{"compound": "atomic Al adsorbed on Al-terminated θ-CuAl2(001) precovered with 8.2 F per nm²", "system": "1.83 nm² cell", "method": "r2SCAN+rVV10//rev-vdW-DF2", "remark": "the same calculation in rev-vdW-DF2 missed its lab check on clean surfaces; the surface itself rearranges; may include a further rebuilding of the surface", "formation energy (against Al(s)) [eV]": 0.51}
{"compound": "SiH3/(CH3)3CN-covered tetragonal MoSi2(112) (Si-terminated, 2.4 (CH3)3CN/nm²)", "system": "1.65 nm² cell", "method": "rev-vdW-DF2", "remark": "this method missed its lab check on clean surfaces", "formation energy (against SiH4(g) and H2(g)) [eV]": -0.46}